First-principles data

[DFT (r2SCAN)] La2MgRh5B2 [P4/mbm, #127]: ωp = 3.85 eV, square root of the mean-square Fermi velocity = 5.09 ×10⁵ m/s, ρ0λ product = 18.1 ×10⁻¹⁶ Ω m², min. plasma freq. = 3.20 eV, Drude plasma energy (maximum over directions) = 4.90 eV, best-axis ρλ = 11.0 ×10⁻¹⁶ Ω m²
[DFT (r2SCAN)] PdCu2 [I4/mmm]: ωp = 6.70 eV, square root of the mean-square Fermi velocity = 9.10 ×10⁵ m/s, ρ0λ product = 10.0 ×10⁻¹⁶ Ω m², min. plasma freq. = 6.42 eV, Drude plasma energy (maximum over directions) = 7.23 eV, best-axis ρλ = 9.02 ×10⁻¹⁶ Ω m²